{"compound": "a-Si₃N₄ surface bearing 4.3 NH₂ groups and 4.3 NH groups per nm²", "system": "reaction N-H* + HfCl4 → N-HfCl3* + HCl at a full inhibitor layer of methanesulfonic acid (bound by MeSO3H + NH2* → CH3SO3* + NH3; 3.4 per nm²), 1.16 nm² surface unit cell", "method": "r²SCAN+rVV10", "remark": "one patch of a glass that a learned potential made; the slab has a lower form", "Bader charge on the reacting H atom in the transition state [e]": 0.41, "Bader charge on the reacting Hf atom in the transition state [e]": 2.57, "Bader charge on the reacting Cl atom in the transition state [e]": -0.55}